MS-B86bl gives a (010) film of HfZr3Nb (about 14 Å thick (on the ordered crystal's own axes), with Sc for the outermost Zr) a calculated band gap of 0.00 eV. BEEF-vdW gives a (010)-oriented surface of Ni₃Fe₂Mn (Amm2) (6.9 Å slab) a calculated band gap of 0.00 eV. DFT-PBEsol gives Ca2YAu2AgIn3 (Amm2) a calculated band gap of 0.00 eV. DFT-HSE06 gives Pd₆NbSb (P4/mmm) a calculated band gap of 0.00 eV. DFT-r2SCAN predicts that Hf₂N (Pnnm) has a calculated band gap of 0.00 eV. HSEsol predicts that the (001) surface of RhAl8 (I4/mmm) (7.9 Å film) has a calculated band gap of 0.00 eV. DFT-PBEsol predicts that a (110)-oriented surface of Al₄Au₃Ca₂Si₂ (Cmmm) (12.2 Å slab) has a calculated band gap of 0.00 eV. DFT-HSE06 gives a (110)-oriented surface of LuRbFr₂F₆ (Fm3̄m) (13.6 Å slab) a calculated band gap of 6.95 eV.